Calculated properties

Q: What does r2SCAN+rVV10 give for β-Si₃N₄(101̄0) terminated by 4.5 NH₂ and 4.5 NH per nm², after substitution of 3.0 NH₂ per nm² by Cl (1.32 nm² cell)?
A: The average Bader charge on added Cl atoms coordinated to 1 Si is -0.80 e and the mean Cl-Si bond length for added Cl bonded to 1 Si is 2.070 Å.

Task: estimate the r2SCAN+rVV10 result for the band of the Si-O stretch of O bonded to two In and Si (one mode per cell) at the reacting site after the step O-H* + SiMe3(NMe2) → O-SiMe3* + HNMe2 on hydroxylated cubic bixbyite In₂O₃(111) at a bridging OH coverage of 3.4 per nm² (1.8 nm² cell) (remark: noisy force constants; the product may have lower forms).
Answer: proportion of the band due to the named motion 76 %

Q: What does r2SCAN meta-GGA give for an O atom (bonded to 2 In and 1 Zn; to 2 In and 2 Zn without the defect; 2.03 Å from the defect) at interstitial H (charge +1; as a hydroxyl; nearest metals Zn at 2.2 Å, Zn at 2.4 Å, Zn at 2.4 Å, Zn at 2.5 Å and Zn at 3.2 Å) in non-crystalline In–Ga–Zn oxide with [In]:[Ga]:[Zn] = 2:1:3 (remark: such values missed their lab check; a learned potential made the glass; includes a lasting rearrangement of the glass)?
A: The NQCC C_Q for ¹⁷O is 4.26 MHz and the η (EFG) is 0.63.

Q: What does LAK on r2SCAN geometries give for a Ga atom (bonded to 5 O; to 4 O without the defect; 3.99 Å from the defect) at interstitial H (charge -1; as H on metal; nearest metals Ga at 1.5 Å, Ga at 2.2 Å, Ga at 2.7 Å, Ga at 2.8 Å and Ga at 2.9 Å) in Ga₂O₃ (amorphous) (remark: such values missed their lab check; a learned potential made the glass; usually not the lowest form at this charge)?
A: The ⁷¹Ga quadrupole coupling C_Q (eQV_zz/h) is -12.2 MHz.

Q: What does CCSD(T)//ωB97X-D3(BJ) give for the gas-phase dissociation TiCl2(NEtMe) → TiCl(NEtMe) + Cl (remark: not checked against measurements)?
A: The bond dissociation energy (BDE) at 0 K is 5.00 eV.

Task: estimate the r2SCAN meta-GGA result for a Ga atom (bonded to 4 O at 1.82 to 1.88 Å) in non-crystalline In–Ga–Zn oxide with [In]:[Ga]:[Zn] = 1:3:6 (defect-free, quenched sample 5) (remark: such values missed their lab check; a learned potential made the glass).
Answer: ⁷¹Ga quadrupole coupling C_Q (eQV_zz/h) -12.2 MHz and η (EFG) 0.65

Task: estimate the r2SCAN+rVV10 result for wurtzite Al₀.₈₆B₀.₁₄N(0001) sandwiched between short-circuited Mo-terminated MoN(0001) electrodes (8 cation planes thick, ordered alloy with zigzag chains of the rarer cation, NiAs-type MoN strained to fit the film, single domain) (remark: the same calculation in HSE06 missed its lab check; the electrode is strained by up to 6.4%; an interface reacted).
Answer: electron barrier height for polarization directed away from the interface 2.37 eV, electron barrier height for polarization directed toward the interface 2.55 eV, E_F − E_V at the interface that the polarisation points away from 2.74 eV and hole Schottky barrier height with polarization pointing toward the interface 2.55 eV

Task: estimate the transition-state theory on r2SCAN+rVV10 result for a lone Ag adatom at a square-microfaceted A step on Ir(111) (remark: this method missed its lab check on barriers).
Answer: adatom jump rate per path on the terrace at 25 °C 1.4e+10 s⁻¹ and adatom jump rate per path on the terrace at 100 °C 3.5e+10 s⁻¹